DFT results

Within GGA-PBE, SnCs₄S₄ (space group P4̄3m, cubic) is found to have a lattice constant a of 7.122 Å, a crystal density of 3.579 g/cm3, a mean nearest-neighbour (NN) spacing of 2.929 Å, a shortest S–neighbor distance in the first coordination shell of 2.438 Å and a largest S–ligand distance in the first coordination shell of 2.438 Å.

AlCu₆Ge (space group Pmm2, orthorhombic) was studied in PET-OMAD-S (machine-learned potential), where its lowest optical phonon frequency at Γ (imaginary shown as negative) equals 105.1 cm^-1.